DFT results

r2SCAN meta-GGA gives Ti3Ni2Ag3 (space group P-62m) a density of states within about 0.2 eV of the Fermi level of 0.735 states/eV per atom.
HSE06 hybrid DFT predicts that ZrPtSn (space group #216) (uniaxially strained by +1.5% along [001]) has a computed band gap of 1.28 eV.
PET-MAD-S 1.6 (machine-learned potential) gives SrBeSbH (space group #156) a bulk modulus of 48 GPa.
SOGGA predicts that HfTaN$_2$ (space group #141) has a volume of 10.8 Å³ per atom.
WC gives MgSiO3 post-perovskite (space group Cmcm) (+1% uniaxial strain along [010]) an energy relative to the unstrained cell of 0.983 meV/atom and a uniaxial stress, positive in tension of 3.734 GPa.
DFT (PBEsol) gives MgCu2Ga (space group Fm-3m) a density of states within about 0.2 eV of the Fermi level of 0.208 states/eV per atom, a mean Fermi velocity of 12.38 10⁵ m/s, a shear modulus (Hill average) of 39.10 GPa, a Young's modulus (Hill average) of 104.2 GPa, an elastic constant C11 of 124.2 GPa and an elastic constant C12 of 93.64 GPa.
PET-OMat-S (machine-learned potential) predicts that Hg4Se3Te (space group R3m) has a lowest optical phonon at the zone centre (negative if imaginary) of 17.70 cm⁻¹.
WC predicts that HfPtZn$_2$ (space group #216) has a volume of 15.5 Å³ per atom.
DFT (PBEsol) gives LiAl$_3$ (space group #65) (fixed ZnAl$_3$ cell) an electron-phonon coupling constant λ of 0.477 and an electrons' mean free path at 300 K of 13.96 nm.
DFT (PBEsol) gives LiCuIn$_2$Te$_3$Se (space group #8) a bulk modulus of 40 GPa.
DSH gives SrO$_2$ (space group #63) a computed band gap of 7.06 eV.
DFT (PBEsol) gives InGa5P6 (space group P3m1) (remark: doubtful) a static dielectric constant of 12.6.